DFT results

compound, symmetry, case, functional, remark, top optical phonon [cm-1]
Sr2Fe2CP2, #12, -, PET-OMat-S (machine-learned potential), without LO-TO splitting, 819
Lu4ScTl5, #123, -, PET-OMat-S (machine-learned potential), doubtful: it relaxed to a cell whose proportions differ from the given one's by over 8%; without LO-TO splitting, 154
SrNiO3, #186, -, PET-OMat-S (machine-learned potential), without LO-TO splitting, 638
ZnNi5, #65, -, rVV10, without LO-TO splitting, 274
Pu2Au2In, #127, -, PET-OMat-S (machine-learned potential), not the ground state; without LO-TO splitting, 125
CdSn3Se2Te2, #160, -, SevenNet-0 (machine-learned potential), without LO-TO splitting, 150
K2NaUI6, #225, -, SevenNet-0 (machine-learned potential), without LO-TO splitting, 137
CuVF6, #148, -, PET-MAD-S 1.6+D3(BJ) (machine-learned potential), without LO-TO splitting, 588
CaTiH6, #166, -, PBEsol, doubtful: it relaxed to a cell whose proportions differ from the given one's by over 8%; without LO-TO splitting, 1525
Sr2Ag4Si3, #119, -, PET-OMat-S (machine-learned potential), without LO-TO splitting, 300
alpha-Y2Si2O7, -, "ε_[001] = -1%, uniaxial", PBEsol, without LO-TO splitting, 1019
Ru2Ni2Cu2AlGa, #99, -, PET-OMat-S (machine-learned potential), without LO-TO splitting, 317